Si, Zr migration by the interstitial mechanism, diamond-cubic, charge 0, unpaired electrons: 2 / CCSD(T) embedded in RPA+ (remark: At the lowest form or the saddle a carrier is only weakly bound, and spreads over much of the supercell; HSE06's own value at that k-point differs by 0.33 eV from that with the cell's usual sampling, so the defect's levels disperse or its state differs; The program warned of gap_may_close) / migration barrier (in all three dimensions): 2.65 eV
low quartz (SiO₂), pair made of a C dopant on an O site and a K interstitial / DFT-HSE06 / transition level above valence band (+1/0): 3.40 eV / transition level below conduction band (+1/0): 4.38 eV / transition level above valence band (0/-1): 4.19 eV / transition level below conduction band (0/-1): 3.60 eV
W5Si3 [I4/mcm], neutral W vacancy, site 4b at 0 0.5 0.25, W-rich / DFT-r2SCAN / unrelaxed formation energy: 1.50 eV / change of net moment: 0.0 μB
tetragonal Nb₂Ir₂InSb [#122], (101) facet, NbSb-terminated, with Ir beneath, from the bulk band edges / DFT-HSE06 / ionization energy: 4.5 eV
Ti3TaO8 [P2], (010) surface, ending in 2 O over Ti, from the bulk band edges / DFT-r2SCAN / ionization energy: 4.2 eV
hexagonal Sc₂Al [#194], (112̄0) facet, Sc₂Al-terminated, with Sc₂Al beneath / DFT-r2SCAN / tensile surface stress averaged over directions: 1.3 N/m
cubic In₃AlSb₄ [#215], (210) facet, Sb-terminated, with 2 In beneath, from the bulk band edges / r2SCAN+rVV10 / electron affinity: 3.9 eV
γ-Ge₃N₄, H interstitial, in equilibrium with the phases into which the crystal would decompose / r2SCAN with HSE06 band edges / formation energy with Fermi level at valence band top (charge +1): 0.19 eV / formation energy with Fermi level at valence band top (charge -1): 5.62 eV
orthorhombic NbCoP [#62], (210) facet, P-terminated, with Nb beneath / DFT-r2SCAN / outer atoms move out from slab middle (P): 0.01 Å
cubic VRuAs [#216], vacant As site / r2SCAN with HSE06 band edges / unpaired electrons (charge +1): 0.00 / unpaired electrons (charge 0): 1
tetragonal HfZrO₄ [#115], H interstitial / r2SCAN with HSE06 band edges / transition level above valence band (+1/-1): 3.95 eV / transition level below conduction band (+1/-1): 2.01 eV
orthorhombic CuFeO(PO₄) [#62], (010) facet, terminated by half a layer of Cu, with O beneath / r2SCAN+U / mean surface energy: 1.08 J/m² / mean tensile surface stress averaged over directions: 0.4 N/m
rutile SnO₂ [#136], pair made of a vacant Sn site and a H interstitial / DFT-HSE06 (remark: v_Sn–H_i can rearrange into a lower defect; v_Sn(-4) may not be converged; v_Sn can rearrange into a lower defect) / binding energy (positive if they attract) (v_Sn(-4) + H_i(+1) → v_Sn–H_i(-3)): 3.37 eV
α-Al₂O₃ [#167], pair made of a Cl dopant on an O site and a Zn dopant on an Al site / DFT-HSE06 (remark: at or just beyond a band edge in HSE06) / transition level above valence band (0/-2): 8.10 eV / transition level below conduction band (0/-2): 0.00 eV
monoclinic Ho₂Si₄CN₆ [#14], P dopant on a Si site, site 4e at 0.5 0.52 0.25, in the growth that favours it most / r2SCAN with HSE06 band edges (remark: further charges may be stable) / formation energy with Fermi level in mid gap: 0.93 eV
trigonal BaTa₂O₆ [#162], Cl dopant on an O site, in the growth that favours it most / r2SCAN with HSE06 band edges (remark: further charges may be stable) / formation energy with Fermi level at valence band top (charge +1): -2.55 eV